Simulation summary

With r2SCAN+rVV10, we obtain for the (001) surface of KTlBr4 (Pnna) (ending in 2 Br over TlBr2, from the bulk band edges) an IP of 7.4 eV.
Calculations on Ca5MnO6(101) surface (No. 12) (top layer Ca5MnO6, then Ca5MnO6, from the bulk band edges) with r2SCAN+U yield an IP of 3.6 eV.
Calculations on the (001) facet of MoTe2 (molybdenum(IV) telluride) (No. 64) (top layer Te, then Mo, pattern: 2 of 2 that end so, from the bulk band edges) with DFT-HSE06 yield an IP of 5.2 eV. Experiment gives MoTe2 (P63/mmc) an ionisation energy of 4.9 eV ((0001) face, photoemission).
With r2SCAN+rVV10, we obtain for the (001) surface of AgGaGeSe4 (I-4) (ending in 2 Se over AgGa, from the bulk band edges) an IP of 6.0 eV.
Calculations on delafossite AgRhO2(0001) surface (No. 166) (top layer Ag, then O, from the bulk band edges) with DFT-r2SCAN yield an IP of 5.3 eV.
With DFT-HSE06, we obtain for the (011) surface of Sn2P2S6 (Pc) (ending in half a plane of Sn over S, from the bulk band edges) an IP of 5.8 eV.
With DFT-HSE06, we obtain for Bi2TiO5(100) surface (No. 62) (top layer O, then O and Bi, from the bulk band edges) an IP of 6.7 eV.
With DFT-HSE06, we obtain for Sr2CaMoO6(100) surface (No. 59) (top layer 2 O, then Sr2CaMoO2, from the bulk band edges) an IP of 6.8 eV.